Computed values

crystal & symmetry & system & theory & result & expt. \\
\hline
orthorhombic Ca-Mg-Sn compound CaMgSn & Pnma, orthorhombic & - & PBE & density 3.71 g/cm³; energy above competing phases -103 meV/atom; cohesive energy 2.75 eV/atom; states at Fermi level 0.118 per eV per atom & - \\
Tb3Os & P42/nbc & no spin & r²SCAN & density 10.88 g/cm³; states at Fermi level 1.157 per eV per atom & - \\
orthorhombic U-Pt-Al compound UPt2Al2 & Cmme, orthorhombic & - & r²SCAN & density 12.17 g/cm³; energy above competing phases -1 meV/atom; cohesive energy 5.78 eV/atom; states at Fermi level 0.65 per eV per atom & - \\
K2(HF)4F2·H2O & C2 & - & r²SCAN+rVV10 & density 1.93 g/cm³; cohesive energy 3.56 eV/atom & - \\
monoclinic chromium(II) fluoride & C2/m, monoclinic & - & PBE & density 3.67 g/cm³; energy above competing phases 129 meV/atom; cohesive energy 4.37 eV/atom & CrF2 (P21/c): cohesive energy 4.75 eV per atom (heats of formation); CrF2 (monoclinic, P21/c): density 3.79 g/cm³ \\
tetragonal barium lead titanium oxide (BaPbTi2O6) & I4mm, tetragonal & - & r²SCAN & density 6.84 g/cm³; energy above competing phases 5 meV/atom; cohesive energy 6.10 eV/atom & - \\
monoclinic iron hafnium oxide (FeHfO3) & Cc, monoclinic & - & r²SCAN+U & density 7.98 g/cm³; energy above competing phases 42 meV/atom & - \\
rhombohedral rubidium nickel aluminum oxide (RbNi3AlO8) & R-3m, rhombohedral & - & r²SCAN+rVV10 & density 3.85 g/cm³; energy above competing phases -14 meV/atom; cohesive energy 4.83 eV/atom & - \\
Cs2V5O13 & I4mm & - & r²SCAN & density 3.39 g/cm³; energy above competing phases -6 meV/atom; cohesive energy 5.66 eV/atom & density 3.39 g/cm³ (tetragonal) \\
TaIrGe & F-43m & - & r²SCAN & density 13.82 g/cm³; cohesive energy 7.02 eV/atom & - \\
Co2Zn3 & P4132 & - & r²SCAN & density 8.40 g/cm³; energy above competing phases -21 meV/atom; cohesive energy 2.84 eV/atom; states at Fermi level 0.46 per eV per atom & - \\
monoclinic rubidium hafnium tantalum oxide (RbHfTaO5) & C2/m, monoclinic & - & r²SCAN & density 6.88 g/cm³; energy above competing phases 30 meV/atom; cohesive energy 6.84 eV/atom & - \\
monoclinic iron oxide (Fe4O5) & C2/m, monoclinic & - & r²SCAN+U & density 5.17 g/cm³; energy above competing phases 47 meV/atom & - \\
CuPt-ordered In0.5Ga0.5P & R3m, rhombohedral & - & r²SCAN & density 4.45 g/cm³; energy above competing phases 42 meV/atom; cohesive energy 3.41 eV/atom & - \\
sulvanite Cu3VS4 & P-43m & - & r²SCAN & density 3.95 g/cm³; energy above competing phases -122 meV/atom; cohesive energy 4.24 eV/atom & density 3.86 g/cm³ (sulvanite) \\
tetragonal francium scandium sulfide (FrScS2) & I-42d, tetragonal & - & r²SCAN & density 3.96 g/cm³; energy above competing phases 80 meV/atom & - \\